Calculated properties

| Formula | Space group | Theory | V/N [Å3/atom] |
|---|---|---|---|
| intermetallic LiTaIrAl | F-43m | PET-OMat-S+D3(BJ) (machine-learned potential) | 14.1 |
| Tl2LiAlH6 | Fm-3m | SevenNet-l3i5 (machine-learned potential) | 12.5 |